Computed values

With ωB97M-V//ωB97X-D3(BJ), we obtain for the gas-phase dissociation ZrCl(OEt)⁻ → Zr(OEt)⁻ + Cl (remark: not checked against measurements) a reaction energy for dissociation at 0 K of 5.87 eV.

With ωB97M-V//ωB97X-D3(BJ), we obtain for the gas-phase dissociation CHF=CH⁻ → C2HF⁻ + H (parent molecule: 2-fluorovinyl radical) (remark: not checked against measurements) a reaction energy for dissociation at 0 K of 3.89 eV.

Calculations on the gas-phase dissociation GeMe(OMe)2⁺ → Ge(OMe)2 + CH3⁺ with ωB97M-V//ωB97X-D3(BJ) (remark: not checked against measurements) yield a reaction energy for dissociation at 0 K of 4.08 eV.

With ωB97M-V//ωB97X-D3(BJ), we obtain for loss of F⁺ from gas-phase PbOF₂⁺ leaving neutral PbOF (remark: not checked against measurements) a reaction energy for dissociation at 0 K of 8.72 eV.

Calculations on the gas-phase dissociation ZrEtCl3⁺ → ZrEtCl2⁺ + Cl with ωB97M-V//ωB97X-D3(BJ) (remark: not checked against measurements) yield a reaction energy for dissociation at 0 K of 2.87 eV.

Calculations on gas-phase elimination of an atomic chlorine anion from SF₄Cl⁻ to leave SF₄ with ωB97M-V//ωB97X-D3(BJ) (remark: not checked against measurements) yield a reaction energy for dissociation at 0 K of 0.96 eV.

Calculations on the gas-phase reaction XeF₃⁻ → XeF₂⁻ + F with ωB97M-V//ωB97X-D3(BJ) (remark: not checked against measurements) yield a reaction energy for dissociation at 0 K of 1.73 eV.

Calculations on loss of neutral AsH₃ from GaH(AsH₃)⁻ to form GaH⁻ in the gas phase with ωB97M-V//ωB97X-D3(BJ) (remark: not checked against measurements) yield a reaction energy for dissociation at 0 K of 0.24 eV.